C1 Mo1 Ti1 (P3m1, No. 156) | SevenNet-0 (machine-learned potential) (remark: without LO-TO splitting) | highest phonon wavenumber at q = 0 (without LO–TO splitting): 580 cm^-1